Calculated properties

PBEsol on HSE06 geometries gives a Pt–C defect pair (Pt_{Si}–C_{i}) in silicon (charge +1, spin 1/2, about Cs symmetry, nucleus: Si with 4 Si at 2.34 to 2.36 Å, 3.19 Å from the atom with the most spin, mean of 2 alike) (remark: the isotropic part lacks core polarization) an isotropic ²⁹Si hyperfine parameter A_iso of -32.2 MHz and an axial spin-dipolar term b of the ²⁹Si A-tensor (A∥ = a_iso + 2b) of -4.28 MHz. HSE predicts that an O–O defect pair (O_{N}–O_{i}) in β-silicon nitride (P6_3/m) (charge 0, spin 1/2, on the N site with 3 Si at a mean 1.73 Å, about Cs symmetry, nucleus: Si with 4 N at 1.71 to 1.77 Å, 2.92 Å from the atom with the most spin, mean of 2 alike) (remark: the isotropic part lacks core polarization) has an isotropic ²⁹Si hyperfine parameter A_iso of 8.48 MHz and an axial spin-dipolar term b of the ²⁹Si A-tensor (A∥ = a_iso + 2b) of -0.81 MHz. r2SCAN on HSE06 geometries predicts that an O–vacancy defect pair (O_{N}–V_{Si}) in sinoite (disilicon dinitride oxide) (charge -2, spin 1/2, about C1 symmetry, nucleus: Si with 2 O at 1.65 to 1.67 Å and 2 N at 1.66 to 1.75 Å, part of the defect, 1.66 Å from the atom with the most spin) (remark: the isotropic part lacks core polarization) has an isotropic ²⁹Si hyperfine parameter A_iso of 23.4 MHz and an axial spin-dipolar term b of the ²⁹Si A-tensor (A∥ = a_iso + 2b) of -2.37 MHz. PBEsol on HSE06 geometries predicts that a P–vacancy defect pair (P_{Si}–V_{C}) in 4H-silicon carbide (4H polytype, charge +2, spin 1/2, on the quasi-cubic site of C and the quasi-cubic site of Si, about C3v symmetry, nucleus: Si with 3 C at 1.85 to 1.86 Å, 3.25 Å from the atom with the most spin, mean of 3 alike) (remark: the isotropic part lacks core polarization) has an isotropic ²⁹Si hyperfine parameter A_iso of -42.3 MHz and an axial spin-dipolar term b of the ²⁹Si A-tensor (A∥ = a_iso + 2b) of -6.79 MHz. HSE predicts that Os replacing Si (Os_{Si}) in α-quartz silicon dioxide (P3_221) (charge +1, spin 1/2, about C2 symmetry, nucleus: Si with 4 O at 1.59 to 1.67 Å, 3.15 Å from the atom with the most spin, mean of 2 alike) (remark: the isotropic part lacks core polarization) has an isotropic ²⁹Si hyperfine parameter A_iso of -12.2 MHz and an axial spin-dipolar term b of the ²⁹Si A-tensor (A∥ = a_iso + 2b) of -1.54 MHz.